{"formula": "Na2TlInF6", "sg": "R3", "case": "+3% shear strain between [0001] and [11-20]", "xc": "DFT (PBEsol)", "minimum optical phonon frequency ω_min at the Γ point (imaginary modes negative) [1/cm]": 50.63, "mean clamped-ion dielectric constant": 2.483, "n∞ (orientational average)": 1.576}
{"formula": "cubic AlCuY₂", "sg": "Fm3̄m", "xc": "DFT (PBEsol)", "bulk modulus [GPa]": 70}
{"formula": "Sc2NbSiO7", "sg": "Cm", "xc": "r2SCAN meta-GGA", "remark": "doubtful: a missing or small moment may come from starting with too little spin, or none", "calculated band gap [eV]": 0.00}
{"formula": "rhombohedral AuK₄P₂Rb", "sg": "R3̄m", "xc": "HSE03", "calculated smallest direct gap [eV]": 1.767}
{"formula": "tetragonal O₅SW₂", "sg": "P4mm", "case": "biaxial ε∥ = +1.5%, (110) plane", "xc": "MACE-MPA-0 (machine-learned potential)", "remark": "doubtful: it relaxed to a cell whose proportions differ from the given one's by over 8%", "E_strain [meV/atom]": 1.996, "average in-plane stress (σxx + σyy)/2 (tensile > 0) [GPa]": 1.681}
{"formula": "bismuthinite (Bi₂S₃)", "xc": "HSE06+D3(BJ)", "calculated band gap [eV]": 2.04, "measured": "band gap = 1.25 eV (orthorhombic)"}
{"formula": "tetragonal ordered In₀.₂₅Ga₀.₅Al₀.₂₅P", "sg": "P4̄m2", "case": "biaxial ε∥ = +1%, (001) plane", "xc": "DFT (PBEsol)", "volume [Å^3/atom]": 21.6}
{"formula": "tetragonal Au₅In", "sg": "P4/mmm", "xc": "OFR2", "volume [Å^3/atom]": 18.1}
{"formula": "CuAl2-type CuIn₂", "sg": "I4/mcm", "case": "shear strain of +4.5% between the [001] and [100] directions", "xc": "HSE06 hybrid DFT", "remark": "without LO-TO splitting", "highest optical phonon frequency at Γ [1/cm]": 168}
{"formula": "CsRbGaInO4", "sg": "P2/m", "xc": "HSE06 hybrid DFT", "calculated smallest direct gap [eV]": 3.792}
{"formula": "rhombohedral BrFIIn", "sg": "R3m", "xc": "rVV10", "minimum optical phonon frequency ω_min at the Γ point (imaginary modes negative) [1/cm]": 45.41}
{"formula": "alpha-quartz GeO₂", "sg": "P3₁21", "xc": "WC", "minimum optical phonon frequency ω_min at the Γ point (imaginary modes negative) [1/cm]": 117.0}
{"formula": "triclinic Cd₂Mg₄SeTe₅", "sg": "P1", "xc": "HSE06 hybrid DFT", "calculated band gap [eV]": 2.51}
{"formula": "Au2Al2S2TeSe", "sg": "P1", "xc": "PET-OMAD-S (machine-learned potential)", "bulk modulus [GPa]": 26}
{"formula": "tetragonal Cs₂F₄Sr", "sg": "I4/mmm", "case": "biaxial ε∥ = -0.5%, (001) plane", "xc": "HISS+SOC", "calculated band gap [eV]": 8.64}
{"formula": "rhombohedral COTi₂", "sg": "R3m", "xc": "r2SCAN meta-GGA", "E_form [eV/atom]": -1.94}
{"formula": "tetragonal BiF₂Pb₂SbZn₂", "sg": "P4mm", "xc": "r²SCAN+rVV10+SOC", "E_form [eV/atom]": -0.84}
{"formula": "trigonal ordered Cd₀.₃₇₅Zn₀.₆₂₅S₀.₇₅Se₀.₂₅", "sg": "P3m1", "xc": "HSE06 hybrid DFT", "calculated band gap [eV]": 1.84}
{"formula": "Ca3IrAl3Si2", "sg": "P-62m", "xc": "MACE-MPA-0 (machine-learned potential)", "E_form [eV/atom]": -0.58}
{"formula": "tetragonal Cl₅FPb₂", "sg": "I4mm", "xc": "HSE06 hybrid DFT", "volume [Å^3/atom]": 35.3}
{"formula": "tetragonal Al₄Ga₃P₇", "sg": "I4̄m2", "xc": "DFT (PBEsol)", "minimum optical phonon frequency ω_min at the Γ point (imaginary modes negative) [1/cm]": 61.93, "average κL at 300 K [W/m·K]": 35.73, "phonon thermal conductivity κph in the plane normal to c at 300 K [W/m·K]": 42.75, "directionally averaged lattice thermal conductivity at 300 K without isotope scattering [W/m·K]": 36.53}
{"formula": "monoclinic PtS₂Se₂Zr", "sg": "Pm", "xc": "r²SCAN+D3(BJ)", "maximum phonon frequency at Γ (simulation cell) [1/cm]": 343.1}
{"formula": "NaInHfF6", "sg": "P312", "xc": "PET-MAD-S 1.6 (machine-learned potential)", "bulk modulus [GPa]": 25}
{"formula": "B2 AlPt", "sg": "Pm-3m", "xc": "r2SCAN meta-GGA", "remark": "doubtful", "mean Fermi speed [10⁵ m/s]": 9.709}